Calculations on wurtzite-derived Mg2SbN3 with r2SCAN+D3(BJ) yield a calculated bandgap of 2.03 eV.
With DFT-PBEsol, we obtain for rhombohedral NbY6S12 (space group R-3) a bulk modulus B of 70 GPa.
With DFT-PBEsol, we obtain for Cd5Se4Te (space group R3m) a frequency of the lowest Γ-point optical mode (negative values denote imaginary frequencies) of 21.74 cm-1, an isotropic average of the lattice thermal conductivity tensor at 300 K of 4.791 W/(m·K), a κ_ph(300 K) perpendicular to the c axis of 5.068 W/(m·K), a phonon thermal conductivity along the c-axis at 300 K of 4.237 W/(m·K) and an isotropic average of the lattice thermal conductivity tensor at 300 K in the absence of isotopic disorder of 4.877 W/(m·K).
Calculations on rhombohedral In7As3Sb4 (space group R3m) with PET-MAD-S 1.6+D3(BJ) (machine-learned potential) yield a cell volume per atom of 31.5 Å³ per atom.
Calculations on rhombohedral AlZnPSe (space group R3m) (biaxially strained by +1.6% in the (0001) plane) with DFT-r2SCAN yield a cell volume per atom of 21.9 Å³ per atom.
Calculations on orthorhombic W6MoTa (space group Cmmm) with HSE12s yield a calculated bandgap of 0.00 eV.
Calculations on monoclinic HfSnSi2O8 (space group P2/m) with DFT-r2SCAN yield a density of 6.666 g cm⁻³, an average nearest-neighbor distance ⟨d_NN⟩ of 1.838 Å, a lattice constant a of 4.511 Å, a b of 2.948 Å, a unit-cell parameter c of 9.020 Å and a β (conventional cell) of 91.61 °.
Calculations on cubic WVNbZr (space group F-43m) (with the lattice vectors of TiNbVW) with DFT-PBEsol yield a λ_ep of 1.048 and a mean free path of electrons at 300 K of 2.493 nm.